Computed values

r2SCAN with HSE06 band edges run on monoclinic Sr2TiO(PO4)2 (Cc, #9), Nb replacing Ti (NbTi), growth conditions most conducive to defect formation (remark: further charges may be stable) finished: defect formation energy ΔH_D,q (q = +1, E_F = E_V) = -3.59 eV, defect formation energy ΔH_D,q (q = 0, E_F = E_V) = 0.24 eV, defect formation energy ΔH_D,q (q = -1, E_F = E_V) = 5.55 eV
r2SCAN with HSE06 band edges run on Sc11Nb3O24 (P1), interstitial Sc, in the growth that favours it most (remark: further charges may be stable) finished: defect formation energy ΔH_D,q (q = +1, E_F = E_V) = 0.59 eV
r2SCAN with HSE06 band edges run on Hf2N2S (Immm), interstitial N, in the growth that favours it most finished: defect formation energy ΔH_D,q (q = +3, E_F = E_V) = 1.81 eV
r2SCAN+rVV10 with HSE06 band edges run on monoclinic silicon(IV) selenide (P21/c, #14), Mn replacing Si (MnSi), Wyck. 4e, frac. coords 0.34 0.15 0.72, defect's lowest-energy growth limit finished: defect formation energy ΔH_D,q (q = +1, E_F = E_V) = 0.84 eV, defect formation energy ΔH_D,q (q = 0, E_F = E_V) = 1.14 eV
r2SCAN with HSE06 band edges run on orthorhombic Cu3NbSe2S2 (Cmm2, #35), Mg replacing Cu (MgCu), growth environment most conducive to this defect, lattice site 4c (0.25, 0.25, 0.48) (remark: further charges may be stable) finished: defect formation energy ΔH_D,q (q = -1, E_F = E_V) = 4.36 eV
r2SCAN with HSE06 band edges run on orthorhombic CuInZrSe3 (Cmcm, #63), Nb replacing Zr (NbZr), growth conditions most conducive to defect formation finished: defect formation energy ΔH_D,q (q = -1, E_F = E_V) = 1.26 eV
r2SCAN with HSE06 band edges run on orthorhombic Bi2GeO5 (Cmc21, #36), Sn replacing Bi (SnBi), growth conditions most conducive to defect formation finished: defect formation energy ΔH_D,q (q = +1, E_F = E_V) = -0.48 eV
r2SCAN with HSE06 band edges run on K2ZrGe2O7 (C2/c), Sb on Ge's site, in the growth that favours it most (remark: further charges may be stable) finished: defect formation energy ΔH_D,q (q = +1, E_F = E_V) = -2.05 eV, defect formation energy ΔH_D,q (q = 0, E_F = E_V) = 1.69 eV, defect formation energy ΔH_D,q (q = -1, E_F = E_V) = 5.32 eV
r2SCAN with HSE06 band edges run on monoclinic Ca4SiN4 (P21/c, #14), P replacing Si (PSi), growth conditions most conducive to defect formation finished: defect formation energy ΔH_D,q (q = 0, E_F = E_V) = 0.56 eV
r2SCAN with HSE06 band edges run on orthorhombic yttrium oxide fluoride (Pnma, #62), C replacing O (CO), growth conditions most conducive to defect formation finished: defect formation energy ΔH_D,q (q = +2, E_F = E_V) = -2.51 eV
r2SCAN with HSE06 band edges run on triclinic ordered Hf0.5Ti0.5O2 (P-1, #2), Nb replacing Hf (NbHf), growth conditions most conducive to defect formation finished: defect formation energy ΔH_D,q (q = +1, E_F = E_V) = -3.36 eV, defect formation energy ΔH_D,q (q = 0, E_F = E_V) = 0.58 eV, defect formation energy ΔH_D,q (q = -1, E_F = E_V) = 4.80 eV
r2SCAN with HSE06 band edges run on monoclinic HfSnSi2O7 (C2, #5), Hf-on-Si antisite (HfSi), growth conditions most conducive to defect formation (remark: further charges may be stable) finished: defect formation energy ΔH_D,q (q = 0, E_F = E_V) = 1.54 eV, defect formation energy ΔH_D,q (q = -1, E_F = E_V) = 4.62 eV, defect formation energy ΔH_D,q (q = -2, E_F = E_V) = 7.59 eV
r2SCAN with HSE06 band edges run on orthorhombic silver metagermanate (P212121, #19), As replacing Ge (AsGe), Δμ from equilibrium with the host's decomposition products finished: defect formation energy ΔH_D,q (q = +1, E_F = E_V) = -0.11 eV
r2SCAN with HSE06 band edges run on hexagonal yttrium orthoscandate (P63cm, #185), Sc self-interstitial (Sc_i), growth conditions most conducive to defect formation finished: defect formation energy ΔH_D,q (q = +1, E_F = E_V) = -1.06 eV
r2SCAN with HSE06 band edges run on triclinic Zr2ON2 (P1, #1), C replacing O (CO), lattice site 1a (0.29 0.3 0.82), growth environment most favourable for its incorporation (remark: further charges may be stable) finished: defect formation energy ΔH_D,q (q = +3, E_F = E_V) = -0.60 eV
r2SCAN with HSE06 band edges run on orthorhombic NaCuZrS3 (Cmcm, #63), Mg replacing Na (MgNa), growth conditions most conducive to defect formation (remark: further charges may be stable) finished: defect formation energy ΔH_D,q (q = +1, E_F = E_V) = 0.00 eV